Calculated properties

stishovite (silicon(IV) oxide), (100) surface, 8.4 Å thick film
functional: WC
electron affinity: 3.89 eV
experiment: SiO2 (amorphous): electron affinity = 0.9 eV (300 K, approximate)

WMoS₂Se₂ in P3m1
functional: PBE+D3(BJ)
lattice constant a: 3.212 Å
lattice constant c: 24.83 Å

InS in P63/mmc, sheet, 2 layers
functional: r²SCAN+D3(BJ)
ionization energy: 6.35 eV

TaSi3C4 in P3m1, neutral Si vacancy (site 2 of 3), 32-atom cell
functional: AM05
density of states within about 0.4 eV of the Fermi level: 0.246 states/eV per atom